Simulation summary

According to optB88-vdW//rev-vdW-DF2, Ni(CH₃NC(CH₃)NCH₂) on the Ni(111) surface (remark: the same calculation in rev-vdW-DF2 missed its lab check) has a formation energy referenced to solid Ni and gas-phase CH₄, NH₃ and H₂ of 4.41 eV.
According to PBEsol, BaCeO₃ perovskite (Pnma, cell relaxed at zero pressure, pseudocubic frame with a ≤ b ≤ c) has a length of lattice vector a of 4.367 Å, a cell length b of 4.382 Å, a c lattice parameter of 4.382 Å and a V/f.u. of 83.86 Å³.
At the r²SCAN on r²SCAN+rVV10 geometries level, the reaction Si-H + HF → Si-F + H2 of one molecule with one Si-H bond in amorphous SiCN:H with a hydrogen content of 21 at.% (simulation cell Si₄₆N₃₂C₂₆H₂₈) (at one 1.49 Å bond picked as typical, with the attacked Si bonded to H at 1.49, N at 1.81, C at 1.94 and C at 2.13 Å, and the leaving H to 1 Si) (remark: not checked against measurements; the glass is a bond-switching model; this glass's gap and easiest reactions may be those of defects) shows a relative energy ΔE of the reactant complex (free gas + empty glass = 0) of -0.90 eV.
According to optB88-vdW//PBE0-D3(BJ), the gas-phase reaction CH3CH2NHCH3 → CH3NHCH2 + CH3 has an enthalpy change for the reaction at 298 K of 321.8 kJ mol⁻¹.
At the HSE06 on r²SCAN geometries level, an O atom (bonded to 1 In, 2 Ga and 1 Zn; 2.87 Å from the defect) at an O vacancy (charge 0; the missing O was bonded to 1 Ga and 3 Zn; nearest metals Ga at 1.5 Å, Zn at 1.5 Å, Zn at 2.6 Å, Zn at 2.7 Å and Ga at 3.6 Å) in InGaZnO₄ in the amorphous phase (remark: such values missed their lab check; a learned potential made the glass) shows a nuclear quadrupole coupling constant C_Q of ¹⁷O of 3.70 MHz.
According to PBE0-D3(BJ)/SMD//B3LYP-D4, the hydrolytic cleavage of the Si–N bond of SiF₂-NH in the cyclic silicon nitride cluster SiF₂NH(SiH₂NH)₂ by aqueous acid (H₃O⁺) (associative attack at 1 molar etchant, with 3 more water molecules included explicitly) (remark: this method missed its lab check) has a G(INT4, adduct) − G(separated reactants) at 25 °C of 25.8 kJ mol⁻¹, a relative free energy ΔG of the adduct IM5 at 25 °C (separated reactants taken as zero) of 15.7 kJ mol⁻¹, a Gibbs energy of the fifth transition state relative to the separated reactants (Si-O forms, 25 °C) of 33.2 kJ/mol, a Gibbs free energy of intermediate 6 (adduct) relative to the separated reactants at 25 °C of -19.8 kJ mol⁻¹, a free energy of the seventh intermediate, an adduct, with respect to the isolated reactants at 25 °C of 4.8 kJ mol⁻¹ and a Gibbs energy of the seventh transition state relative to the separated reactants (Si-N breaks, 25 °C) of 26.3 kJ/mol.
At the HSE06//r²SCAN+rVV10 level, the reaction H(g) → H(surface) on initially bare AlN(10-10), after adsorbing 2.2 H per nm² (0.93 nm² cell) (remark: not checked against measurements) shows an average reaction energy from zero to this coverage of -3.11 eV.
At the r2SCAN level, one oxygen atom captured by a single vacancy in Ta (Im3̄m) (exposed to O₂ gas at 1 bar, equilibrium vacancy population, compound formation suppressed) (remark: not checked against measurements; beyond the dilute limit, so only a formal value) shows a log10 of the oxygen solubility (atoms per host atom) at 100 °C of 22.5, a log10 of the oxygen solubility (atoms per host atom) at 400 °C of 10.7 and a log10 of the oxygen solubility (atoms per host atom) at 800 °C of 5.4.
At the transition-state theory on optB88-vdW//r²SCAN+rVV10 level, tetrakis(dimethylamido)molybdenum adsorbed on native copper oxide modeled as Cu₂O(100) with 5.6 bridging OH nm⁻² (10 Pa gas pressure, 1.43 nm² cell) (remark: not checked against measurements) shows a common logarithm of the fraction of sites occupied by the intact molecule at equilibrium at 250 °C, disregarding reactions of -3.6.
At the rev-vdW-DF2 level, substitutional O on the Se site of freestanding single-layer Janus WSSe (2H phase) shows a favored charge state with the Fermi energy at the gap centre of 0.00 e.
According to r2SCAN, an O vacancy holding one H in amorphous In-Ga-Zn oxide (In:Ga:Zn = 5:1:3) (charge +1, with H bonded to In at 1.89 Å, In at 1.93 Å, In at 2.31 Å, and 2.53 Å from the nearest O) (remark: a learned potential made the glass; this method's wavenumbers just missed their lab check) has a highest harmonic wavenumber of H of 1384 cm⁻¹ and a Bader charge of the hydrogen atom of -0.45 e.
According to B2GP-PLYP-D3(BJ)//ωB97X-D3(BJ), gaseous Zn(acac)2 (name: bis(acetylacetonato)zinc) (remark: not checked against measurements) has a first vertical ionization energy of 8.51 eV, an ionization energy (adiabatic) of 8.00 eV, an adiabatic electron affinity Eea of -0.03 eV and an anion VDE of 0.30 eV.
According to ωB97M-V/SMD//B3LYP-D4, TS3 (Si–N bond cleavage by HCl, Si nitride model cluster Si(NH₂)₂F-NHSiH₃, aqueous phase) (3 further explicit waters, etchant at 1 mol/L, its parts already together, associative path; at this point: H transfer) has a Wiberg bond index of the Si–N bond to the leaving group of 0.62, a partial charge on the central Si from IAO population analysis of 1.83 e and a q_IAO(leaving N) of -1.08 e.
At the transition-state theory on r²SCAN+rVV10 level, the reaction RuO4 → RuO3* + O* at a full inhibitor layer of methanesulfonic acid (bound by MeSO3H → CH3SO3* + ½ H2; 5.7 per nm²) on clean Ru(0001) (10 Pa gas pressure, 1.57 nm² cell) (remark: not checked against measurements; each molecule is taken to wait as the bound ion; from a constrained structure, not a true saddle; includes a rearrangement of the surface; the adsorbed precursor is ionized, so this holds only at about one per cell; the inhibitors move aside, over an unknown barrier; the top may be a constrained point on the way into the layer; with estimated vibrations) shows a lg(A/s⁻¹) for the forward reaction of the adsorbed reactant, T = 250 °C of 12.1 and a log10 of the rate constant from the adsorbed state in s⁻¹ at 250 °C of -8.0.
At the r²SCAN+rVV10 level, wurtzite-type Al₀.₆₇Sc₀.₃₃N with indium substituted on 4.17% of the cation sites (zero stress, one Al₃₀Sc₁₆In₂N₄₈ special quasirandom structure (SQS)) (remark: not checked against measurements) shows a unit-cell dimension a of 3.278 Å and a c-axis lattice constant of 5.030 Å.
At the r²SCAN+rVV10 level, tetrakis(dimethylamido)hafnium adsorbed on a full inhibitor layer of methoxytrimethylsilane (bound by SiMe3(OMe) + H* → SiC3H9* + CH4O; 2.5 per nm²), less one molecule per cell, on amorphous HfO2 with 6.7 OH per nm² (1.19 nm² cell) (remark: one patch of a glass that a learned potential made) shows a d(C_ads–H_surf), shortest of 2.30 Å, a h(Hf) of the precursor above the uppermost heavy atom of the unperturbed layer of 0.3 Å and a net Bader charge on the adsorbed molecule of 0.01 e.
At the scalar-relativistic r²SCAN level, an isolated pair of neutral Co and Ge atoms (lowest electronic state found, positive if the Ge end is positive) shows a dipole moment at a separation of 1.2 Å of 1.04 D, a dipole moment at a separation of 1.3 Å of 0.48 D, a dipole moment at a separation of 1.4 Å of -0.07 D, a dipole moment at a separation of 1.5 Å of -0.06 D, a dipole moment at a separation of 1.6 Å of -0.33 D and a dipole moment at a separation of 1.8 Å of -0.69 D.
At the rev-vdW-DF2 level, RhCl* on Al/Rh-terminated RhAl(110) (remark: this method missed its lab check) shows a reaction energy of formation from solid rhodium, gaseous HCl and gaseous H₂ of -0.15 eV.
According to r²SCAN+rVV10, Pca21-phase ZrO₂ with Mo on 6.25% and vacancies on 3.12% of the cation sites, the vacancies compensating the dopant charge (zero stress, one Zr₂₉Mo₂O₆₄ special quasirandom structure (SQS)) has a volumetric mass density of 5.943 g/cc and an effective polar vibrational mode frequency of 295 cm⁻¹.
According to r2SCAN, Mn incorporated on the Si sublattice in 3C-SiC (F4̄3m) has a nearest-neighbor Mn-C distance (charge state +1) of 1.91 Å, an off-center displacement of Mn (charge state +1) of 0.01 Å, a nearest-neighbor Mn-C distance (charge state 0) of 1.95 Å, an off-center displacement of Mn (charge state 0) of 0.01 Å, a nearest-neighbor Mn-C distance (charge state -1) of 2.00 Å and an off-center displacement of Mn (charge state -1) of 0.00 Å.
At the r²SCAN-D4//PBE0-D3(BJ) level, the gas-phase reaction SiEt(NMe2)3 → Si(NMe2)3 + Et shows a bond dissociation enthalpy (BDE) at 298 K of 329.5 kJ mol⁻¹.
At the ωB97M-V/C-PCM//B3LYP-D4 level, the aqueous cleavage of the Ge-O bond of GeCl3-OGeH3 (a cluster model of GeO2) by H2O2 (keeping its O-O bond) (3 further explicit waters, etchant at 1 mol/L, associative path) (remark: this method missed its lab check) shows an activation free energy at 25 °C (largest rise from the reactants or any earlier minimum) of 60.5 kJ mol⁻¹ and a log10 of the per-bond transition state theory rate in s⁻¹ at 25 °C in 1 M etchant of 2.2.
According to r²SCAN-D4//ωB97X-D3(BJ), the gas-phase dissociative electron attachment e⁻ + SiH2FI → SiHFI⁻ + H (remark: not checked against measurements) has a thermodynamic threshold (T = 0 K) of 1.49 eV.
According to BEEF-vdW on rescaled rev-vdW-DF2 geometries, N out-diffusion at the stepped Ir(211) surface (N areal density 1.4 nm⁻², from the energetically preferred site 2.15–4.3 Å below the surface to that in the top 2.15 Å) has an overall energy barrier without zero-point correction of 1.61 eV.